Simulation summary

Within r2SCAN+rVV10, In(acac)3 adsorbed on hydroxylated α-Al2O3(0001), with 15.3 bridging OH per nm² (coverage 0.73 per nm², intact) is found to have a deformation energy of the surface of 0.50 eV, a deformation energy of the adsorbate of 1.72 eV, an interaction energy of the deformed adsorbate and surface of -4.06 eV and a nonlocal dispersion term of the adsorption energy of -1.22 eV.

Within r2SCAN+rVV10, benzotriazole adsorbed on α-quartz SiO2(0001) with 9.7 geminal silanols per nm² (associative (non-dissociative) adsorption at 0.70 nm⁻²) is found to have a deformation energy of the surface of 0.53 eV, a deformation energy of the adsorbate of 0.03 eV, an interaction energy of the deformed adsorbate and surface of -1.39 eV and a nonlocal dispersion term of the adsorption energy of -0.34 eV.

Within r2SCAN+rVV10, PhSH adsorbed on hydroxylated monoclinic HfO2(-111), with 2.3 terminal OH and 2.3 bridging OH per nm² (associative (non-dissociative) adsorption at 0.76 nm⁻²) is found to have a deformation energy of the surface of 0.21 eV, a deformation energy of the adsorbate of 0.05 eV, an interaction energy of the deformed adsorbate and surface of -1.60 eV and a nonlocal dispersion term of the adsorption energy of -0.52 eV.

NF$_{3}$ on the clean TiN(111) surface, Ti-terminated (associative (non-dissociative) adsorption at 1.08 nm⁻²) was studied in r2SCAN+rVV10 (remark: the slab's magnetism is unchecked; the slab's magnetism is probably much exaggerated; at best metastable, as a reacted form is lower in r2SCAN+rVV10), where its deformation energy of the surface equals 0.01 eV, its deformation energy of the adsorbate equals 0.05 eV, its interaction energy of the deformed adsorbate and surface equals -0.51 eV, its nonlocal dispersion term of the adsorption energy equals -0.20 eV, its zero-point energy change on adsorption equals -0.05 eV and its highest harmonic wavenumber of the adsorbate equals 669 cm-1.